First-principles data

Crystal  Symmetry  System  Method  Remark  Result  experimental value
hexagonal MgCr₆Al₂GaAs₃  P6̄m2  +1% biaxial strain in the (0001) plane  PBE  -  lattice constant a 5.052 Å; cell length c 8.446 Å; mass per unit volume 6.090 g cm⁻³; mean distance to the closest neighbouring atom 2.566 Å; d_min(Mg–first shell) 2.817 Å; maximum distance from Mg to its first-shell neighbors 3.274 Å  -
TiNiSi2  P4/mmm  +0.75% biaxial strain in the (010) plane  SevenNet-l3i5 (machine-learned potential)  -  average volume per atom 13.0 Å³ per atom  -
monoclinic GeSi₂O₆  C2  +1.5% uniaxial strain along [010], other dimensions held  LDA  -  theoretical minimum direct band gap 5.370 eV  -
hexagonal LuAP (LuAlO₃)  P6₃/mmc  -  r2SCAN  -  lattice constant a 3.376 Å; cell length c 11.49 Å; mass per unit volume 7.319 g cm⁻³; mean distance to the closest neighbouring atom 1.925 Å  a = 3.614, c = 10.5 Å; LuAlO3 (Pnma): density 8.4 g/cm³ (298 K, Ce-activated)
hexagonal MgCdAsCl  P6̄m2  -  PW91  -  lowest q = 0 optical phonon frequency ν_opt (minus sign if imaginary) 19.86 cm⁻¹  -
InSr2VO6  P4/mmm  -  LDA+U  -  electronic density of states near the Fermi level (within about 0.2 eV) 0.079 states/eV per atom  -
PtNiCu2  C2/m  -  SevenNet-0 (machine-learned potential)  without LO-TO splitting  highest phonon wavenumber at q = 0 (without LO–TO splitting) 252 cm⁻¹  -
tetragonal Ba₂Pd₄PAs₃  P4mm  +1% biaxial strain in the (110) plane  PET-OMat-S (machine-learned potential)  -  strain energy 1.229 meV atom⁻¹; average in-plane stress (tensile positive) 0.819 GPa  -